DFT results

At the optB88-vdW level, In substituting for Si (In_Si) in CaF2-type cobalt disilicide (substituted fraction x = 1/16) (remark: doubtful: it includes the strain energy of another functional's geometry) shows a ΔE_sub of 1.84 eV.

According to PBE+D3, the (100) surface plane of beta-gallia (film thickness 18.2 Å) has an E_vac − E_VBM of 6.97 eV.